Calculated properties

- Si dangling bond back-bonded to two N and one O near the Si4O5N2/Si(001) interface, 1.9 Å into the amorphous Si4O5N2 from interface 1, total charge 0, reaction: Si-H + H2S → Si-SH + H2: HSE06 (remark: one path at one site in one model; an end point may not be fully relaxed; not checked against measurements) energy of the reaction's starting structure, taking the isolated uncharged passivated site plus H2S in vacuum as zero 0.18 eV, transition-state energy relative to the isolated neutral passivated site and gas-phase H2S 2.48 eV
- SiO2 layer on Si0.75Ge0.25(001) strained to match silicon in-plane, Si dangling bond (backed by two Si and one Ge, a centre of the Pb family) near the interface, 0.9 Å into the Si0.75Ge0.25 from interface 1, total charge 0, reaction: Si-H + H2S → Si-SH + H2: RPBE (remark: one path at one site in one model; the reactants have a lower arrangement; not checked against measurements) energy of the reaction's starting structure, taking the isolated uncharged passivated site plus H2S in vacuum as zero 1.67 eV
- Si dangling bond (three C back bonds) near the interface of SiO2 with the polar faces of 4H-SiC, 0.8 Å into the 4H-SiC from interface 1, the Si face, (0001), of 4H-SiC against SiO2, total charge 0, reaction: among the atoms of Si-H + H2S, a step that breaks Si-H and S-H and forms Si-H, Si-S and O-H: r²SCAN (remark: one path at one site in one model; not checked against measurements) energy of the reaction's starting structure, taking the isolated uncharged passivated site plus H2S in vacuum as zero 0.72 eV, relative energy of the final state (zero = neutral passivated site alone + H2S gas) 1.70 eV